Computed values

| Formula | Space group | System | Functional | Remark | Result | lab value |
|---|---|---|---|---|---|---|
| Si28B6P4O75 glass (a borophosphosilicate with Si, B and P in the atomic proportions 14:3:2) | - | reaction Si-O + H2 → Si-H + H-O of one molecule with one Si-O bond, local geometry of one site selected for a low transition state: Si–O 1.6 Å, Si–O–Si 149°, 4 O nearest neighbours at the attacked Si, 2 Si at the leaving O | rev-vdW-DF2 on r2SCAN+rVV10 geometries | the same calculation in r2SCAN+rVV10 missed its lab check on reaction energies; the glass is a bond-switching model | reaction energy (from the free gas and the empty glass, negative if favourable) 0.93 eV | - |
| the reaction Ir(CH2CHCH)(CO)3* → Ir(CO)3* + CH2CHCH* on Ir(111) | - | - | rev-vdW-DF2 | this method puts whole depositions too far uphill | reaction energy (each species adsorbed separately) -0.57 eV | - |
| neutral Ga–As bond hydrolysis in Ga(OH)2(H2O)–AsH2 (GaAs cluster model) in water | - | hydrolyzed in pure water, 3 more waters included explicitly | ωB97M-V/SMD//B3LYP-D4 | this method missed its lab check; rough, as its top isn't a saddle; the metal has fewer neighbors than in many solids, so may react far more easily than its film; the metal may hold too few waters; ωB97M-V's barriers on metals are below measured ones | Gibbs energy barrier at 25 °C (largest rise from the reactants or any minimum reached first) 90.0 kJ/mol; log10 of the Eyring rate per bond in s⁻¹ (25 °C, in pure water) -3.0 | - |
| low-density amorphous structure of InGaZnO4 at 5.53 grams per cubic centimetre | - | In atom (bonded to 5 O at 2.05 to 2.34 Å), defect-free, melt-quenched sample 7 | r2SCAN with semicore states | such values missed their lab check, which had only other elements; a learned potential made the glass | quadrupole coupling C_Q of ¹¹⁵In -300 MHz | - |
| a-GaZnO (Ga:Zn = 5:1) | - | O atom (bonded to 2 Ga and 1 Zn; 3.61 Å from the defect) at an O vacancy (charge +2; the missing O was bonded to 2 Ga and 1 Zn; nearest metals Ga at 2.0 Å, Zn at 2.4 Å, Ga at 2.9 Å, Ga at 3.0 Å and Ga at 3.1 Å) | r2SCAN | such values missed their lab check; a learned potential made the glass; includes a lasting rearrangement of the glass | quadrupole coupling C_Q of ¹⁷O 5.32 MHz; field-gradient asymmetry η 0.40 | - |
| amorphous In-Ga-Zn-O (In:Ga:Zn = 4:1:1) | - | In atom (bonded to 5 O at 2.06 to 2.27 Å), defect-free, melt-quenched sample 1 | HSE06 on r2SCAN geometries | such values missed their lab check, which had only other elements; a learned potential made the glass; the sign means little, as η is near 1 | quadrupole coupling C_Q of ¹¹⁵In 143 MHz | - |
| CHC adsorbed on Mo(111) | - | slab area 1.2 × 10⁻¹⁴ cm² per cell | rev-vdW-DF2 | - | mean formation energy per adsorbate (10.0 per nm², against CH4(g) and H2(g)) 2.32 eV | - |
| w-AlN:Gd with Gd at 8.33% of cation sites | - | (0001) film, +1% biaxial strain, one Al44Gd4N48 SQS | r2SCAN | not checked against measurements | longitudinal sound speed along c at open circuit 9.45 km/s | - |
| wurtzite AlN (11-20) slab model (space group P63mc, 16 cation layers, no substrate) | - | no adsorbates | r2SCAN+rVV10 | not checked against measurements | surface stress along the cell's 4.97 Å edge (positive if tensile) -0.77 N/m; surface stress perpendicular to the cell's 4.97 Å edge (positive if tensile) -0.76 N/m; magnitude of the shear surface stress along the cell's 4.97 Å edge 0.00 N/m | - |
| gas-phase ligand-exchange reaction TiI4 + Al(CH3)2Cl → TiClI3 + Al(CH3)2I | - | - | collision-limit rate theory on PBE0-D3(BJ)//ωB97X-D3(BJ) | not checked against measurements; no saddle was found, and the real rate may be far lower | log10 of an upper bound on the rate constant in cm³ molecule⁻¹ s⁻¹ (100 °C, high-pressure limit) -9.7; log10 of an upper bound on the rate constant in cm³ molecule⁻¹ s⁻¹ (200 °C, high-pressure limit) -9.7; log10 of an upper bound on the rate constant in cm³ molecule⁻¹ s⁻¹ (300 °C, high-pressure limit) -9.6; log10 of an upper bound on the rate constant in cm³ molecule⁻¹ s⁻¹ (400 °C, high-pressure limit) -9.6 | - |
| Nb | Im-3m, No. 229 | Cu(i) | RPBE on r2SCAN geometries | not checked against measurements | solution energy (against bulk Cu) 2.85 eV | - |
| reaction Cu(P(CH3)3)(Cp)* → Cu(Cp)* + P(CH3)3* on Al-terminated θ-CuAl2(001) | - | - | optB88-vdW//rev-vdW-DF2 | the same calculation in rev-vdW-DF2 missed its lab check | activation barrier from the adsorbed reactant 0.36 eV; energy of the transition state relative to the gas-phase reactant -1.58 eV | - |
| wurtzite Al0.75Sc0.25N with Hf on 6.25% of the cation sites and compensating vacancies on 2.08% of the cation sites | - | stress-free, one quasi-random Al32Sc12Hf3N48 cell | r2SCAN | the same calculation in HSE06 missed its lab check | theoretical band gap (counting any defect levels) 2.88 eV | - |
| monoclinic (P21/c) Hf0.5Zr0.5O2 with Yb on 12.5% of the cation sites and compensating vacancies on 3.12% of the O sites | - | stress-free, one quasi-random Hf14Zr14Yb4O62 cell | r2SCAN+rVV10 | - | effective coordination number of Yb 6.5; mean bond length of Yb 2.231 Å; effective coordination number of Hf 6.5; mean bond length of Hf 2.118 Å; effective coordination number of Zr 6.6; mean bond length of Zr 2.137 Å | - |
| zinc-blende GaP | - | Sb(Ga) | G₀W₀@r2SCAN + r2SCAN relaxation energies | not converged with the cell's size; not checked against measurements | transition level above valence band (+2/+1) 1.04 eV; transition level above valence band (+1/0) 1.43 eV; transition level above valence band (0/-1) 2.27 eV | - |
| Cl-decorated O vacancy near the interface of amorphous HfO2 on amorphous In2O3 | - | z = 2.4 Å into amorphous In2O3, with z = 0 at interface 1 | HSE06 | one site in one model | net spin moment (charge state +2) 1 μB; length of the Cl atom's shortest bond, to In (charge state +2) 2.552 Å; intrinsic atomic orbital (IAO) charge of the Cl atom (charge state +2) -0.11 e; largest Hirshfeld spin of one atom, on O (charge state +2) 0.72 μB | - |
| gas-phase ion-pair formation e⁻ + RuCpH(CO)2 → RuCpH(CO)⁻ + CO⁺ + e⁻ | - | - | ωB97M-V//ωB97X-D3(BJ) | not checked against measurements | thermochemical threshold energy at 0 K 15.12 eV | - |
| (Al + Ta)-doped rutile TiO2 (8-f.u. cell, Ti sites substituted with 2 Al and 2 Ta) | - | lowest arrangement found, stress-free, space group Imma, the ideal rutile cell's axes a ≤ b | PBEsol | not checked against measurements | lattice constant a 4.590 Å; lattice constant b 4.590 Å; lattice constant c 2.950 Å; volume per formula unit 31.08 Å³; largest deviation of a cell angle from 90° 0.3 degrees | - |
| alpha-quartz SiO2 | P3221 | vacancy of Si next to interstitial Li, charge -2, spin 1/2, about C1 symmetry, nucleus: O with 2 Si at 1.60 to 1.65 Å, 4.83 Å from the atom with the most spin | PBEsol on HSE06 geometries | HSE06, which gave the structure, may spread the hole too far | isotropic ¹⁷O hyperfine coupling a -4.24 MHz; axial ¹⁷O hyperfine coupling b (A∥ = a + 2b) -3.02 MHz; quadrupole coupling eQVzz/h of ¹⁷O -5.29 MHz; net spin on the atom (in its Voronoi cell) 0.018 electrons | - |
| the reaction Ru(C6H6)(chd)(g) + 3 CH3OH(g) → Ru(s) + 2 cyclo[CH2CH2CH2CH2CHCH](g) + 3 HCHO(g) | - | chd: 1,3-cyclohexadiene | r2SCAN+rVV10//rev-vdW-DF2 | this method missed its lab check, putting depositions too far uphill | electronic reaction energy 0.40 eV; reaction free energy with each gas at 1 bar (200 °C) -0.44 eV; reaction free energy with each gas at 1 bar (300 °C) -0.57 eV; reaction free energy with each gas at 1 bar (400 °C) -0.70 eV | - |
| one Mg atom on free-standing pristine monolayer 1T-SnS2 | - | at the transition state for passing through | r2SCAN+rVV10 | - | distance from the sheet's mid-plane 0.23 Å; Bader charge of Mg 1.67 e; shortest Mg-S distance 2.41 Å; shortest Mg-Sn distance 2.73 Å; deformation energy of the sheet 4.52 eV | - |
| clean Cu(111) | - | ordered monolayer of the phosphonic acid C12H24F3O3P (R-PO(OH)2 → RPO3H* + ½ H2, R = 12,12,12-trifluorododecyl), molecular coverage 3.64 nm⁻², 1 per periodic cell | rev-vdW-DF2 | this kind of calculation missed its lab check | monolayer thickness (from the uncoated surface's top atom to the molecules', not counting H) 13.7 Å | - |
| V_O at the 180° (100) domain wall in orthorhombic Pca2_1 Hf0.5Zr0.5O2 | - | with the tetragonal pattern reversed and the polar layers in register, cations ordered in planes that alternate along c, charge 0, defect at (0.25, 0.75, 0.25) of the non-polar parent's cell, 3-fold O site, one defect per 51 Å² of wall | r2SCAN on r2SCAN+rVV10 geometries | not checked against measurements; the two domains differ here, though by symmetry they shouldn't; the wall doesn't stay at some places; the wall slides freely from some places | binding energy to the wall (positive if they attract) 0.291 eV | - |
| Al | Fm-3m, No. 225 | (335) surface plane, unreconstructed (111) vicinal | LDA on rescaled PBEsol geometries | not checked against measurements | surface energy 1.11 J/m2 | Al (Fm-3m): mean surface energy 0.98 J/m² (crystal-vapor) |